- a single Ge adatom on Si(111), with one F on each top Si atom: r2SCAN+rVV10 (remark: a lower site may have been missed; an idealized termination) adatom–F bond length (shortest) at the lowest-barrier diffusion transition state 2.18 angstrom, vertical distance above the clean surface's outermost atom at the saddle of the minimum-barrier hop 0.78 angstrom, magnitude of the adatom's Hirshfeld magnetic moment (spin only) at the easiest hop's transition state 1.27 μ_B